cubic Li2O (Fm-3m) by r2SCAN meta-GGA → bulk modulus 87 GPa; vs lab value: bulk modulus = 89 GPa (room temperature or extrapolated to static limit)